With r2SCAN+rVV10, we obtain for a free-standing (110) film of 6 cation layers cut from tetragonal (P42/nmc) ZrO2 (indexed on a 3.6 × 3.6 × 5.2 Å cell, with 1 × (O replaced by 2 Cl) on each face per 26 Å² cell) (remark: not checked against measurements; it may have no barrier to the lower form; only metastable) a (d_1,2 − d_bulk)/d_bulk for cation planes numbered from the face with higher E_vac of -4.7 %, a (d_2,3 − d_bulk)/d_bulk for cation planes numbered from the face with higher E_vac of 2.7 %, a (d_3,4 − d_bulk)/d_bulk for cation planes numbered from the face with higher E_vac of -0.5 %, a (d_4,5 − d_bulk)/d_bulk for cation planes numbered from the face with higher E_vac of 2.4 % and a (d_5,6 − d_bulk)/d_bulk for cation planes numbered from the face with higher E_vac of -4.3 %.

With r2SCAN+rVV10, we obtain for a substrate-free HfO₂ film with a thickness of 3 cation layers, cut parallel to the (001) plane of the polar Pca21 crystal (polar axis c, bare) (remark: this method missed its lab check; it may have no barrier to the lower form; only metastable) a percent change in the distance between cation planes 1 and 2 with respect to the bulk (counting from the positively polarized surface) of -3.2 % and a percent change in the distance between cation planes 2 and 3 with respect to the bulk (counting from the positively polarized surface) of -0.8 %.

Calculations on an m-Hf₀.₅Zr₀.₅O₂ (100) slab in vacuum (P21/c, 6 cation layers) (Hf and Zr in alternate planes, in-plane lattice relaxed, with areas as cut, bare) with r2SCAN+rVV10 (remark: this method missed its lab check) yield an expansion (+) or contraction (−) of the 1–2 cation layer spacing relative to bulk (numbering starts at the outermost layer, both faces averaged) of -1.9 %, an expansion (+) or contraction (−) of the 2–3 cation layer spacing relative to bulk (numbering starts at the outermost layer, both faces averaged) of 0.4 % and an expansion (+) or contraction (−) of the 3–4 cation layer spacing relative to bulk (numbering starts at the outermost layer, both faces averaged) of -0.1 %.